DFT results

Formula; Case; Theory; Remark; Activation energy for reaction out of the adsorbed state from the Arrhenius equation at 250 °C [eV]; log10(ν / s⁻¹) of the reaction out of the adsorbed state at 250 °C; lg(k/s⁻¹) for the reaction starting from the adsorbed state, 250 °C; log₁₀ of the forward reaction rate per surface site (s⁻¹) at 250 °C, back reaction ignored
hydroxylated monoclinic HfO2(-111), with 2.3 terminal OH and 2.3 bridging OH per nm²; reaction MoCl5 → MoCl4* + Cl*, 1.31 nm² cell, gas at 10 Pa; transition-state theory on r2SCAN+rVV10; "this method missed its lab check on sticking probabilities; a higher saddle may lie on the way; an unconfirmed saddle; from a constrained structure, not a true saddle; includes a rearrangement of the surface; other bonds change too; the saddle covers only part of the step; the saddle may be that of another motion"; 0.25; 12.7; 10.2; 4.1